MoHfCN in R3m, rhombohedral
functional: PW91
remark: doubtful: it includes the strain energy of another functional's geometry
ΔEf: -0.79 eV per atom